Calculated properties

crystal & symmetry & system & method & density of electronic states g(E) within roughly 0.2 eV on either side of the Fermi level [states/eV per atom] & mean Fermi velocity ⟨v$_{F}$⟩ [10⁵ m/s] & energy difference ΔE with respect to the unstrained lattice [meV/atom] & axial stress under uniaxial loading (tensile positive) [GPa] \\
\hline
Ru-Ni-Cu-Al compound RuNiCuAl & P4mm & +2% uniaxial strain along [001], other dimensions held & WC & 1.007 & 2.575 & 4.003 & 4.968 \\